Computed values

Q: What does PBEsol give for tetragonal VCu6In (#123) (at the lattice parameters of VPd6In)?
A: The K0 is 62 GPa.

Task: estimate the HSE06 result for Mg8SSe7 (P3m1) (-3% biaxial strain in the (0001) plane).
Answer: calculated minimum direct energy gap 3.663 eV, hole conductivity effective mass (directional harmonic mean) 0.712 m_e, strain-induced change in total energy 13.14 meV atom⁻¹ and avg. in-plane stress (+ = tension) -2.792 GPa